Simulation summary

crystal  symmetry  functional  average volume per atom [Å³ per atom]
monoclinic La3Zn4Sn2  No. 12  r²SCAN  25.4
orthorhombic Sc2MgAl5  No. 38  r²SCAN  17.9